Computed values

Crystal & System & Theory & Remark & Result \\
\hline
the reaction CHCHO* → C2H2* + O* on Rh(211) & - & RPBE//rev-vdW-DF2 & - & activation energy from the adsorbed reactant 1.05 eV \\
CH3NH2* → CH2NH2* + H* on the Si-terminated NbSi2(10-12) surface & - & optB88-vdW//rev-vdW-DF2 & the same calculation in rev-vdW-DF2 missed its lab check; the surface itself rearranges & activation energy from the adsorbed reactant 1.44 eV \\
the reaction cyclo[CH2CH2CH2CH2CHCH]* → cyclo[CH2CH2CH2CHCHCH]* + H* on Mo(110) & - & RPBE//rev-vdW-DF2 & - & activation energy from the adsorbed reactant 0.32 eV; apparent activation barrier, referenced to the gas-phase reactant -0.02 eV \\
the reaction CHC(C)C* → CCC* + CH* on Ru(10-15) & - & RPBE//rev-vdW-DF2 & - & activation energy from the adsorbed reactant 0.62 eV \\
decomposition of CH2NH2* into CHNH2* and H* over Si/Ti-terminated TiSi2(131) in the C54 phase (lattice constants ordered a < b < c) & - & rev-vdW-DF2 & this method missed its lab check & activation energy from the adsorbed reactant 0.85 eV \\
reaction SiH* → H* + Si* on Si-terminated hexagonal MoSi2(10-11) & - & rev-vdW-DF2 & this method missed its lab check & activation energy from the adsorbed reactant 0.60 eV \\
the reaction NH3* → NH2* + H* on W(110) & - & rev-vdW-DF2 & this method missed its lab check & activation energy from the adsorbed reactant 0.86 eV; apparent activation barrier, referenced to the gas-phase reactant -0.35 eV \\
elementary step AlH(CH3)* → AlH* + CH3* on RhAl(110) with mixed Al/Rh termination & - & rev-vdW-DF2 & this method missed its lab check; a bond is so stretched that an adsorbate may be little more than its pieces; the barrier may be far too high, as the path may not begin at the reactant's lowest pose & activation energy from the adsorbed reactant 1.35 eV \\
decomposition of adsorbed cyclic CH(SiCl)CHCHCHCH to adsorbed cyclopentadienyl and adsorbed SiCl on the silicon-terminated (011) surface of IrSi (axes ordered b < a < c) & - & rev-vdW-DF2 & this method missed its lab check & activation energy from the adsorbed reactant 0.79 eV \\
dissociation of adsorbed SiCl2I2 into adsorbed SiCl2I and I on the Co/Si-terminated CoSi(100) surface & - & optB88-vdW//rev-vdW-DF2 & the same calculation in rev-vdW-DF2 missed its lab check; an adsorbed state has a lower form, perhaps behind a barrier & activation energy from the adsorbed reactant 0.11 eV \\
the reaction Al(C2H5)3* → Al(C2H5)2* + C2H5* on Al-terminated θ-CuAl2(001) precovered with 8.2 Cl per nm² & 1.46 nm² cell & r²SCAN+rVV10//rev-vdW-DF2 & the same calculation in rev-vdW-DF2 missed its lab check on clean surfaces' barriers; the surface itself rearranges & activation energy from the adsorbed reactant 0.71 eV \\
dissociation of adsorbed SiH3Br into SiH2Br* and H* on Si-terminated t-WSi2(112) (tetragonal) & - & RPBE//rev-vdW-DF2 & the reactant is unbound in this method, so this means little & activation energy from the adsorbed reactant 0.52 eV \\
elementary step SiH3SiH2SiH2* → SiH3SiH2* + SiH2* on Ni-terminated δ-phase Ni2Si(100) (b < a < c setting) & - & optB88-vdW//rev-vdW-DF2 & the same calculation in rev-vdW-DF2 missed its lab check; an adsorbate has partly split; only an estimate, as no saddle converged & activation energy from the adsorbed reactant 0.75 eV \\
CH3C(CH2)NCH* → CH3C(CH)NCH* + H* on the Si-terminated CoSi2(111) surface & - & rev-vdW-DF2 & this method missed its lab check & activation energy from the adsorbed reactant 0.38 eV \\
dissociation step MoO(OH)(ad) → MoO(ad) + OH(ad) on β-Mo2N(001) with mixed Mo/N termination & - & RPBE//rev-vdW-DF2 & - & activation energy from the adsorbed reactant 1.45 eV \\
the reaction CHCCHCHC* → CHCHC* + CHC* on N-terminated ε-TaN(10-11) & - & optB88-vdW//rev-vdW-DF2 & the same calculation in rev-vdW-DF2 missed its lab check; the barrier may be far too high, as the path may not begin at the reactant's lowest pose & activation energy from the adsorbed reactant 1.34 eV \\